Simulation summary

compound & space group & theory & maximum polar-mode LO frequency ω_LO [cm^-1] \\
\hline
C12H18Mn3N4O18 & P-1 & r2SCAN+U+rVV10 and HSE06 & 3581 \\
Sr2BiInS5 & Cmc21 & r2SCAN and r2SCAN+rVV10 & 365 \\
RuY3O6 & R-3 & r2SCAN and HSE06 & 662 \\
ordered Mg0.8Cd0.2S & P3m1 & DFT-r2SCAN & 423 \\
NbBaSbO6 & P-31c & DFT-r2SCAN & 701 \\
Sr2BaTe3 & P-3m1 & r2SCAN and r2SCAN+rVV10 & 160 \\
Ta6Ba3Si4O26 & P-62m & DFT-r2SCAN & 1233 \\
Ca2HfRuO6 & P21/c & PBEsol+U & 728 \\
titanium azide trichloride & P-1 & r2SCAN and r2SCAN+rVV10 & 2232 \\
LaCrO3 & R-3c & r2SCAN+U and HSE06 & 726 \\
MnTaO4 & P-1 & r2SCAN+U and HSE06 & 866 \\
ZrCoCa2O6 & P2_1/c & r2SCAN+U and PBEsol+U & 703 \\
arsenopyrite-type FeAsSe & - & DFT-r2SCAN & 374 \\
ordered Sn0.125Ge0.875Te & R3m & r2SCAN and r2SCAN+rVV10 & 181 \\
Sc3VO6 & R-3 & PBEsol+U & 718 \\
Ag3CoF6 & P21/c & r2SCAN+U and HSE06 & 552 \\
WHfCa2O6 & P2_1/c & r2SCAN+U and HSE06 & 726 \\
B2AsP & P-4m2 & DFT-r2SCAN & 766 \\
CrAlS3 & Cmc2_1 & r2SCAN+rVV10 and PBEsol+U & 543 \\
3R-zirconium dichloride & R3m & r2SCAN and r2SCAN+rVV10 & 351 \\
ordered Mg0.75Cd0.25Te & P-43m & r2SCAN and r2SCAN+rVV10 & 287 \\
TiBi3SbO9 & P2_1 & DFT-r2SCAN & 841 \\
calcium fluorovanadate & P-1 & DFT-r2SCAN & 937 \\
Ta3Bi7O18 & P1 & DFT-r2SCAN & 910 \\
lithium azide & C2/m & DFT-r2SCAN & 2302 \\
Sr3GeO & Pnma & r2SCAN and r2SCAN+rVV10 & 371 \\
La(CN2)F & P21/m & DFT-r2SCAN & 2182 \\
Sr2Ga2SiO7 & P21 & DFT-r2SCAN & 1033 \\
ordered Sc0.25Ga0.75N & Cm & DFT-r2SCAN & 739 \\
Lu2BaO4 & Pnma & DFT-r2SCAN & 578 \\
CoLi3Na2O4 & Pnnm & r2SCAN+U and HSE06 & 775 \\
AgSb2O6 & C2/m & PBEsol+U & 638 \\